DFT results

[DFT (r2SCAN)] amorphous SiO2 with 4.1 Si-CH3 per nm², recoil ejection of O from the surface, outward normal impulse on the oxygen atom, bound to the surface via 2 silicon neighbors and recessed 1.86 Å from the highest atom, 1.45 nm² simulation cell at 0 K (remark: a learned potential made the glass): mean length of its O-Si bonds to the surface (before the kick) = 1.63 Å, Bader charge of the kicked O (before the kick) = -1.61 e, mean Bader charge of the Si bonded to it (before the kick) = 3.16 e